Compound  Space group  Case  Functional  Remark  Result  measured
Cs$_2$AuScCl$_6$  P$\bar{3}$m1, No. 164  -  GGA-PBE  -  volume 31 A^3/atom  -
Al4PAsSb2  R3m  -  SevenNet-l3i5 (machine-learned potential)  -  volume 26 A^3/atom  -
NaLiSiH$_6$  F$\bar{4}$3m, No. 216  ε_[111] = +0.5%, uniaxial  GGA-PBE  doubtful  frequency of the lowest Γ-point optical mode (negative values denote imaginary frequencies) -67.49 1/cm  -
HgZn$_5$Te$_6$  Cm, No. 8  (100) biaxial strain, ε = -3%  DFT-LDA  -  m$_e$* 0.07 m_0  -
CaMg$_2$Fe$_2$O$_5$  Cm, No. 8  -  r²SCAN  -  net spin moment 0.0 μB/atom  -
CoPd  P4/mmm, No. 123  (001) biaxial strain, ε = +2%  vdW-DF  -  net spin moment 1.1 μB/atom  unstrained CoPd (phase not stated): saturation moment per atom = 1.16 μB
Ir2Ag2AlAs  P4mm  -  LAK  -  volume 18 A^3/atom  -
MgZr2TiBi2  Immm  -1% biaxial strain in the (001) plane  MACE-MPA-0 (machine-learned potential)  doubtful: it relaxed to a cell whose proportions differ from the given one's by over 8%  volume 22 A^3/atom  -
SnSi$_7$  Pmm2, No. 25  -  r²SCAN  -  frequency of the lowest Γ-point optical mode (negative values denote imaginary frequencies) 87.66 1/cm  -
AgAu3  Pm-3m  on the lattice of CuAu3  GGA-PBEsol  -  mean nearest-neighbour distance 2.810 angstrom; average nearest-neighbor distance at the 12-coordinate Ag site 2.810 angstrom  -
Fe3Co4Ni5  Pmm2  +5.4% shear strain between [001] and [010]  GGA-PBE  -  mean density of states in a window of roughly ±0.4 eV centred on E$_F$ 0.863 states/eV per atom; spin polarisation of the electronic states near the Fermi level -44.45 %; max. atomic spin moment m$_s$ 2.738 μB  -
PtCuAl$_3$  P$\bar{3}$m1, No. 164  -  r²SCAN  -  mean density of states in a window of roughly ±0.2 eV centred on E$_F$ 0.157 states/eV per atom  -
CdZnSe$_2$  P6$_3$mc, No. 186  (0001) biaxial strain, ε = -1.5%  PET-OMat-S (machine-learned potential)  -  frequency of the lowest Γ-point optical mode (negative values denote imaginary frequencies) 31.61 1/cm  -
ZrSeTe  -  sheet  GGA-PBEsol  -  work function Φ 5.0 eV  -
ZrCoBi  F$\bar{4}$3m, No. 216  ε_[110] = -1.5%, uniaxial  GGA-PBEsol  -  E$_{strained}$ − E$_{unstrained}$ 2.259 meV per atom; uniaxial stress σ (positive in tension) -2.476 GPa  -
Sc2AlN3  P-3m1  +2% uniaxial strain along [11-20]  GGA-PBEsol  -  mean lateral strain ε$_{lat}$ -0.400 %  -
SrSe$_2$  I4/mcm, No. 140  fixed SrS$_2$ cell  WC  -  Hill-averaged shear modulus G$_H$ 37.66 GPa; Young's modulus (Voigt–Reuss–Hill average) 99.26 GPa; single-crystal elastic constant C11 134.5 GPa; single-crystal elastic constant C12 95.47 GPa; single-crystal elastic constant C13 62.58 GPa  -
FeAs  P6$_3$/mmc, No. 194  -  DFT-LDA  -  net spin moment 0.4 μB/atom  -
Pb2ZrTiO6  Pmm2  +2.4% biaxial strain in the (010) plane, other dimensions held  HSE  doubtful: the step to a band edge, which was taken from another method's bands, may not hold here  theoretical E$_g$ 3.7 eV  -
Si4CGe3  Amm2  -  MACE-MPA-0 (machine-learned potential)  -  volume 19 A^3/atom  -
Sr$_2$MgWO$_6$  P4/mbm, No. 127  -  GGA-PBE  doubtful  energy per atom referenced to the I4/m atomic arrangement 186.8 meV per atom  -
AlGa$_2$BN$_4$  Pm, No. 6  -  GGA-PBE  -  volume 10 A^3/atom  -
In$_5$AlP$_4$As$_2$  Cm, No. 8  +3% equibiaxial strain in (001), other strain components zero  PET-MAD-S 1.6 (machine-learned potential)  -  E$_{strained}$ − E$_{unstrained}$ 21.08 meV per atom; average in-plane stress (tensile positive) 4.142 GPa  -
Cu2ScAlO4  P-3m1  -  rSCAN  doubtful  hole effective mass (harmonic mean over directions) 1.391 m_0  -
fcc Co  -  -  r²SCAN  -  net spin moment 1.8 μB/atom  saturation moment per atom = 1.7 μB (fcc, approximate value)
GaYSb$_2$  P3m1, No. 156  -  GGA-PBE  -  single-crystal elastic constant C11 46.84 GPa; single-crystal elastic constant C12 22.02 GPa; single-crystal elastic constant C13 28.15 GPa; single-crystal elastic constant C33 76.29 GPa; single-crystal elastic constant C44 -3.75 GPa  -
Mg$_3$AsH$_3$  Pm$\bar{3}$m, No. 221  -  GGA-PBEsol  -  E$_f$ -0.1 eV/atom  -
CuAu-ordered AlInAs$_2$  P$\bar{4}$m2, No. 115  uniaxially strained by +1.6% along [110], zero transverse strain  GGA-PBE  -  m$_e$* 0.05 m_0  -
HfNiSi$_4$  R$\bar{3}$m, No. 166  -  GGA-PBE  -  volume 16 A^3/atom  -
V$_3$C$_2$  Pnma, No. 62  -  GGA-PBE  -  crystallographic density D$_x$ 6.104 g cm⁻³; mean nearest-neighbour distance 2.069 angstrom; a-axis length 5.568 angstrom; lattice constant b 2.972 angstrom; unit-cell parameter c 11.63 angstrom; d$_{avg}$ (V site to first-shell neighbours) 2.138 angstrom  -
Sc$_2$PbS$_4$  Pnma, No. 62  (001) biaxial strain, ε = +1.2%  GGA-PBE  -  theoretical E$_g$ 1.6 eV  -
wurtzite GaN  -  -  DFT-LDA  -  bulk modulus B 199 GPa  bulk modulus = 207 GPa (wurtzite, single crystal, X-ray diffraction)